Calculated properties

According to collision-limit rate theory on r2SCAN-D4//ωB97X-D3(BJ), the gas-phase protolysis Zr(NH2)2Cl2 + NH3 → Zr(NH2)3Cl + HCl (remark: the same calculation in ωB97M-V missed its lab check on rates; no saddle was found, and the real rate may be far lower) has an upper bound on log10 k_HPL at 100 °C (k in cm³/molecule/s) of -23.5, an upper bound on log10 k_HPL at 200 °C (k in cm³/molecule/s) of -20.5, an upper bound on log10 k_HPL at 300 °C (k in cm³/molecule/s) of -18.5 and an upper bound on log10 k_HPL at 400 °C (k in cm³/molecule/s) of -17.0.

According to ωB97X-D3(BJ), the gas-phase silylation Ni(CH2CHCH2)Cp + SiHCl3 → Ni(SiCl3)Cp + CH3CHCH2 (remark: a ground state's spin is unsure) has a length of the new nickel–silicon bond in the first reaction product of 2.29 Å, a MBO(Ni–Si) for the new bond in the first product of 0.92 and a Hirshfeld atomic charge of nickel in product 1 of 0.21 e.

According to HSE06 ΔSCF on r2SCAN geometries, a Zn atom (with a share of the trapped electrons; neighbours O at 1.99 and 2.04 Å; nearest metal Zn at 2.38 Å; 2.75 Å from the defect) at interstitial H (charge -1; as a hydroxyl; nearest metals Ga at 2.4 Å, Zn at 2.6 Å, Zn at 2.7 Å, Zn at 3.1 Å and Ga at 3.2 Å) in a-GaZnO (Ga:Zn = 2:1) (remark: not checked against measurements; a learned potential made the glass; metals trap two of the electrons; without the cell's charged background, about 0.2 eV higher per unit of positive charge) has a Zn 2p XPS binding energy shift vs. the mean over Zn atoms in the defect-free film of -0.02 eV.

According to ωB97M-V/SMD//B3LYP-D4, the second transition state of the Si-N bond-breaking wet-etch reaction of Si(NH2)2(OH)-NHSiH3 (SiN_x cluster model) with aqueous OH⁻ (6 further explicit waters, etchant at 1 mol/L, associative path; at this point: H transfer) has a WBI(Si–N_leaving) of 0.71, a q_IAO(central Si) of 1.74 e and an intrinsic atomic orbital (IAO) charge of the departing nitrogen of -1.15 e.

According to r2SCAN ΔSCF on r2SCAN+rVV10 geometries, a C atom (bonded to H and 2 C, and to 3 W of the surface) of intact adsorbed (benzene)(1,3-cyclohexadiene)ruthenium on bare W(110) (coverage 0.88 per nm²) (remark: not checked against measurements; partly dissociated, with a bond stretched by over 18%) has a core-level C 1s binding-energy shift (relative to C bonded to H, 2 C and Ru in gaseous Ru(C6H6)(chd), a mean over 6 such atoms, after adding the adsorbate-free surface's work function) of -0.66 eV, an initial-state part of the C 1s shift (relative to C bonded to H, 2 C and Ru in gaseous Ru(C6H6)(chd), a mean over 6 such atoms, after adding the adsorbate-free surface's work function) of 1.86 eV and a final-state (screening) part of the C 1s shift (relative to C bonded to H, 2 C and Ru in gaseous Ru(C6H6)(chd), a mean over 6 such atoms, after adding the adsorbate-free surface's work function) of -2.52 eV.

According to a mean-field microkinetic model on RPBE//rev-vdW-DF2 (worse than guessing on published processes), thermal ALD of CoSi2 on Co/Si-terminated CoSi2(110) from Co(Me-amd)2, then SiH2I2 (doses: 10 Pa for 2 s then 100 Pa for 10 s, with 5 s purges, Me-amd: N,N'-dimethylacetamidinate) (remark: this model missed its lab check; the model has no sink for the precursor's carbon, so any that stays limits growth; some by-products' volatility is assumed; no growth of CoSi2; that may be false, as this functional puts deposition too far uphill) has a net Co gain per ALD cycle at a substrate temperature of 100 °C of 0.00 atoms/nm², a net Si gain per ALD cycle at a substrate temperature of 100 °C of 0.00 atoms/nm², a net Co gain per ALD cycle at a substrate temperature of 200 °C of 0.00 atoms/nm², a net Si gain per ALD cycle at a substrate temperature of 200 °C of 0.00 atoms/nm², a net Co gain per ALD cycle at a substrate temperature of 300 °C of 0.00 atoms/nm² and a net Si gain per ALD cycle at a substrate temperature of 300 °C of 0.0065 atoms/nm².

According to LAK on r2SCAN geometries, β-Ga2O3 (C2/m) with I on 5.56% of the O sites (3.2×10²¹ cm⁻³) (periodic array of neutral dopants, site beside 3 Ga (1 of them tetrahedral), at the undoped r2SCAN lattice, no spin-orbit coupling) (remark: not checked against measurements) has an E_F relative to the CB edge (undoped host, rigid bands, equal number of added electrons) of 1.880 eV and an electronic density of states at E_F from the undoped band structure, rigidly filled with the same number of conduction electrons of 3.6e+21 per eV per cm³.

According to PBEsol ΔSCF on r2SCAN+rVV10 geometries, a C atom (in C3H9OSi; bonded to 3 H and Si; C-Si 1.88 Å) of reacted SiMe3(OH) (split into C3H9OSi (on Hf) and H (on O)) on clean monoclinic HfO2(-111) slab (adsorbate coverage of 0.76 per nm²) (remark: its lab check passed, but had no case like this; other products may be lower) has an E_B(C 1s) (adsorbate-free surface E_vac = 0, calibrated to one experimental line) of 289.04 eV.

According to HSE06 on r2SCAN geometries, interstitial F at the core of the 30° Shockley partial dislocation with Sb core atoms in gallium antimonide in F-43m (Burgers vector 1/6⟨112⟩, line along ⟨110⟩, glide plane (111), core structure: glide set, with its core atoms paired along the line, one defect per 17.3 Å of line) (remark: the same calculation in r2SCAN missed its lab check in Si; includes the potential of a charged line, which depends on the cell; an electronic state is unsure) has a defect–dislocation binding energy for q = -1, positive for attraction of 0.84 eV.

According to DFT (r2SCAN), an Rh atom occupying an W site in amorphous WN (avg. over sites) (remark: not checked against measurements; a learned potential made the glass; some hops end in hardly any well; some hops differ from the host atom's; only 2 sites gave a value; sites were chosen for an easy hop of the host's atom) has an activation energy offset from tungsten self-diffusion by vacancy hopping (migration energy difference minus vacancy binding energy) of -0.43 eV.

At the G0W0@ωB97X-D3(BJ)//ωB97X-D3(BJ) level, gaseous InH2(NHtBu) (name: (tert-butylamido)dihydridoindium) shows a negative of the energy of occupied level 1 relative to vacuum, counted from the highest, degenerate levels grouped of 8.4 eV.

At the DFT (r2SCAN) level, an In atom (bonded to 5 O at 2.05 to 2.32 Å) in a-InZnO (In:Zn = 1:3) (melt-quench model no. 7, without defects) (remark: such values missed their lab check, which had only other elements; a learned potential made the glass) shows a ¹¹⁵In quadrupole coupling C_Q (eQV_zz/h) of -198 MHz and an EFG asymmetry parameter η of 0.48.

At the rev-vdW-DF2 level, an ordered monolayer of the carboxylic acid C7HF5O2 (R-COOH → RCOO* + ½ H2, R = pentafluorophenyl) on (110) face of bare tantalum (molecular coverage 3.72 nm⁻², 2 per periodic cell) (remark: a carboxylate has bent over, and binds through its carbon too) shows a mean count of surface attachment bonds of 7.5 per molecule, a mean d(O_mol–Ta_surf) of 2.17 Å and a mean d(C_mol–Ta_surf) of 2.57 Å.

According to PBE0-D3(BJ)//ωB97X-D3(BJ), the gas-phase protolysis Ti(CH3)2Cp2 + HCOOH → Ti(HCOO)(CH3)2Cp + CpH (remark: the same calculation in ωB97M-V missed its lab check on activation energies; part of the path wasn't followed, so the barrier may be higher) has an enthalpy of activation at 298 K (singlet pathway, from separated reactants) of 83.2 kJ/mol.

At the r2SCAN on HSE06 geometries level, the O_i-La_Al complex in sapphire (alumina) (charge +1, spin 1/2, about C1 symmetry, nucleus: O with 3 Al at 1.81 to 1.93 Å and 1 La at 2.16 Å, 2.4 Å from the atom with the most spin) shows a ¹⁷O quadrupolar coupling constant C_Q of 3.13 MHz and a Voronoi spin population of the atom of 0.027 electrons.

At the r2SCAN+rVV10 level, a freestanding Hf0.5Zr0.5O2 membrane with (112) faces and 8 cation layers, derived from the tetragonal P42/nmc polymorph (indices defined for lattice constants 3.6, 3.6, 5.2 Å, hafnium and zirconium occupying alternate planes, double-sided adsorption with 2 H2O per side in a 37 Å² cell) (remark: not checked against measurements; it may have no barrier to the lower form; only metastable) shows a diagonal component of the surface stress tensor perpendicular to the 5.06 Å lattice vector (tension taken as positive) of 4.02 N/m and a shear surface stress along the 5.06 Å cell edge (absolute value) of 0.41 N/m.

At the DFT (r2SCAN) level, a substrate-free layer, 1.14 nm thick, parallel to the (001) plane of tantalum phosphide in I41md (8 atomic planes, different top and bottom terminations (top: Ta), ordered array of 9 N adatoms per nm² on the upper surface) shows a density of states at the Fermi energy per conductor atom of 0.353 states/(eV atom).

According to DFT (PBEsol), the solute element Mn at the (111)-oriented free surface of rhodium in Fm-3m (Mn_ad bound to the close-packed B-step with a triangular microfacet, one adatom per 8.0 Å step length, non-reconstructed (332) vicinal slab, 12.3 Å terraces) (remark: converged only to about 0.04 eV) has a ΔΦ relative to the clean surface of -0.09 eV.

According to r2SCAN+rVV10, the band of the antisymmetric deformation of CH3 bonded to N (mixed with the antisymmetric deformation of CH3 bonded to C; 6 modes per cell) at the reacting site after the step N-H* + Hf(NEtMe)4 → N-Hf(NEtMe)3* + HNEtMe on silicon (100)-(2×1) surface with one NH2 group and one hydrogen atom per dimer and the groups lined up on one side of the row (slab model with a cell area of 1.2 nm²) (remark: the product may have lower forms) has a relative contribution of the named vibration to the band of 71 %.

At the LAK ΔSCF on r2SCAN geometries level, an O atom (bonded to 3 Hf at 2.08 to 2.16 Å and 1 Ti at 2.23 Å; 2.9 Å from the defect's centre; 2.2 Å into the monoclinic HfO2(010) from the electrode's outer plane) at an O vacancy (2.2 Å into the monoclinic HfO2(010) from the electrode's outer plane) in a stack of HfO2 (monoclinic, (010) orientation) between TiN(001) electrode layers (remark: atoms' shifts narrowly missed their lab check; one small model of the interface; the stack has a lower, rebuilt form) shows an O 1s BE shift vs. the same atom without the defect of -0.13 eV.

According to B3LYP-D4/C-PCM, the first intermediate of hydrolysis of the Ge-O bond of the GeO2 cluster model Ge(OH)3-OGe(OH)3 in water (2 further explicit waters, in pure water, associative path; at this point: adduct) has a Ge-O bond distance (bond to the leaving group) of 1.791 Å.

At the TASK on r2SCAN geometries level, SiGe (F-43m) with Be on 1.56% of the Si sites (3.7×10²⁰ cm⁻³) (ordered alloy, periodic array of neutral dopants, at the undoped r2SCAN lattice, no spin-orbit coupling) (remark: not checked against measurements) shows a VBM position above E_F of 0.298 eV and a conduction band minimum relative to the Fermi level of 1.327 eV.

According to PBEsol on HSE06 geometries, the Zn_Ga-Ga_As complex in cubic gallium arsenide (charge 0, spin 1/2, about Cs symmetry, nucleus: Zn with 3 As at 2.39 to 2.40 Å, part of the defect, 3.13 Å from the atom with the most spin) (remark: probably depends on the cell's size) has a zinc-67 nuclear quadrupole coupling constant (NQCC) of 49.7 MHz and a Voronoi spin population of the atom of 0.005 electrons.

At the hybrid DFT (HSE06) level, the Zn_Ga-Ca_Ga complex in β-gallium oxide in C2/m (charge -1, spin 1/2, on the Ga site with 4 O at a mean 1.84 Å and the Ga site with 6 O at a mean 2.00 Å, about C1 symmetry, nucleus: O with 1 Ga at 1.86 Å, 1 Zn at 1.97 Å and 1 Ca at 2.24 Å, with the most spin) shows a N_p↑ − N_p↓ in the atom's PAW sphere of 0.655 electrons.

At the transition-state theory with Eckart tunneling on PW6B95-D3(BJ)//ωB97X-D3(BJ) level, the gas-phase abstraction Ru(dmbd)(CO)3 + O → Ru(CH3C(CH2)C(CH2)CH2)(CO)3 + OH (dmbd: 2,3-dimethylbutadiene) (remark: not checked against measurements; in ωB97M-V at 300 °C it's limited by collisions, so only an upper bound; overstated, as the saddle lies below the reactants; the pair may be trapped as a complex) shows a log₁₀[k_∞(100 °C)/(cm³ molec⁻¹ s⁻¹)] of -9.2, a log₁₀[k_∞(200 °C)/(cm³ molec⁻¹ s⁻¹)] of -9.2, a log₁₀[k_∞(300 °C)/(cm³ molec⁻¹ s⁻¹)] of -9.2 and a log₁₀[k_∞(400 °C)/(cm³ molec⁻¹ s⁻¹)] of -9.1.

At the DD-PBE0 on HSE06 geometries level, vanadium (V, which isn't a vacancy) on Si's site next to a vacancy of Si in 4H-SiC in P63mc (4H polytype, charge -1, spin 1, on the hexagonal site of Si and the quasi-cubic site of Si, about Cs symmetry, nucleus: Si with 4 C at 1.84 to 1.90 Å, 1.84 Å from the atom with the most spin, mean of 2 alike) shows a Voronoi spin population of the atom of 0.012 electrons.

According to TASK, an N DB with two Si back bonds near the Si3N4/GaN interfaces on the polar faces (N-face (000-1) GaN/a-Si3N4 interface 2, 1.8 Å into the Si3N4) (remark: one site in one model; shallow levels aren't counted) has a q(E_F = E_VBM), GaN of 0.00 e and a charge state with the lowest formation energy for E_F at the CBM of GaN of -1 e.

At the r2SCAN on r2SCAN+rVV10 geometries level, a free-standing (001) film of 6 cation layers cut from polar orthorhombic (Pca21) ZrO2 (polar axis c, 1×2 cell, with 2 × (OH⁻ added on the positive face and H⁺ added on the negative face), doped with 1 Ba for Zr and 1 O vacancy per 53 Å² cell, dopants in the middle layers) (remark: not checked against measurements) shows a Ba solution energy with rock-salt BaO as the Ba source and monoclinic ZrO2 as the sink of 0.408 eV per Ba.

According to HSE06 on r2SCAN geometries, an O atom (bonded to 1 In and 3 Ga; 3.75 Å from the defect) at an O vacancy (charge +2; the missing O was bonded to 1 In and 2 Ga; nearest metals Ga at 2.1 Å, In at 2.1 Å, Ga at 2.2 Å, Ga at 2.6 Å and Ga at 3.4 Å) in amorphous In-Ga oxide (In:Ga = 1:2) (remark: such values missed their lab check; a learned potential made the glass) has an electric quadrupole coupling constant C_Q of the O-17 nucleus of -2.59 MHz.

According to ωB97M-V/C-PCM//B3LYP-D4, HF-induced Si–Si bond scission in the silicon model cluster Si(OH)F2–SiH3 in the aqueous phase (associative attack at 1 molar etchant, with 3 more water molecules included explicitly) (remark: this method missed its lab check) has a Gibbs energy ΔG of the post-reactive complex relative to the reactants at infinite separation (25 °C) of -91.7 kJ/mol.

According to HSE06 ΔSCF, an O atom (bonded to 3 Al at 1.80 to 1.91 Å; 1.9 Å from the defect's centre; 5.2 Å into the amorphous Al2O3 from the interface) at an O vacancy with added 2 F (charge 0; 5.6 Å into the amorphous Al2O3 from the interface) in a stack of amorphous Al2O3 on amorphous InGaZnO4 (remark: atoms' shifts narrowly missed their lab check; one small model of the interface) has an E_B − ⟨E_B⟩ for O 1s (average taken inside the amorphous Al2O3 without the defect) of 0.65 eV.

According to r2SCAN+rVV10, the band of the N-H stretch of NH bonded to C and Hf (one mode per cell) at the reacting site after the step O-HfCl3* + MeNH2 → O-HfCl2(NHMe)* + HCl (earlier: HfCl4 binds at O-H and loses Cl as HCl) on α-cristobalite SiO2(101) with 4.9 single silanols per nm² (1.6 nm² cell) (remark: the product may have lower forms) has an average length of the bonds undergoing the stretching vibration of 1.018 Å and a bond-projected interatomic force constant in Cartesian coordinates of 39.6 eV/Å².